Simulation summary

Within rev-vdW-DF2//r2SCAN+rVV10, the reaction O-SiCl3* + H → O-SiCl2* + HCl (ligand's removal by a hydrogen atom; following O-H* + SiCl4 → O-SiCl3* + HCl; the grafted Si is bonded to one O of the surface) on α-cristobalite SiO2(101) with 4.9 single silanols per nm² (1.63 nm² cell) (remark: not checked against measurements) is found to have a binding energy before reaction (negative if bound) of -0.08 eV, an energy of the separated products relative to the separated reactants of 0.06 eV, a reaction energy ΔE, separated reactants → adsorbed products (before desorption) of -0.23 eV and an energy needed to release the adsorbed product into the gas phase of 0.29 eV.